Computed values

Calculations on NH$_{3}$ on the 0.5 ML threefold-O (2×1) precovered W(110) surface (molecular adsorption, coverage 0.88 nm⁻²) with r2SCAN+rVV10 yield a shortest bond from adsorbate N to surface W of 2.29 Å and a largest N-H bond length change upon adsorption of 0.006 Å.